DFT results

With hybrid DFT (HSE06), we obtain for high-temperature BaSiO3 a theoretical lowest direct bandgap of 6.48 eV, a theoretical Eg^SOC of 6.34 eV, a density of 4.38 g/cc and an energy above the lowest-energy combination of other phases of 23 meV atom⁻¹. As measured, it has a density of 4.4 g/cm³ (given as specific gravity).
With r2SCAN+rVV10, we obtain for the (111) surface of RbBaPdTaO6 in F-43m (remark: may be polar) a surface energy per unit area of 1.56 J m⁻².
Calculations on MgB12H12 in R3 with DFT (r2SCAN) yield a formation energy from the elements of -0.26 eV atom⁻¹.
With DFT (r2SCAN), we obtain for a (110)-oriented MgAl3 surface in Pm-3m an E_vac − EF of 3.93 eV.
Calculations on MoIr in Pmma with DFT (r2SCAN) yield a theoretical band gap of 0.00 eV.
With DFT (r2SCAN), we obtain for BaSc31S32 in Pm a formation energy from the elements of -2.00 eV atom⁻¹.
Calculations on Va_O in Ba2HfZrO6 in Fm-3m with the study of a defect (r2SCAN, against HSE06's band edges) yield an O vacancy formation energy under O-poor conditions with the Fermi level at mid-gap of -1.54 eV.
Calculations on Cs8NaLi3Ge12As4 in R3 with DFT (r2SCAN) yield a magnetization M of 0.00 μB per atom.
Calculations on Sc17Zr18Re in C2 with DFT (PBEsol) yield a magnetization M of 0.00 μB per atom.
With r2SCAN+rVV10, we obtain for a (22-1)-oriented La3AgSb2Te2 surface in Cc (remark: may be polar) a surface energy per unit area of 0.91 J m⁻².
With hybrid DFT (HSE06), we obtain for LaLuVO5 in Pnma a theoretical band gap of 3.23 eV.
With hybrid DFT (HSE06), we obtain for Sc4C3 in Cmmm a theoretical band gap of 0.00 eV.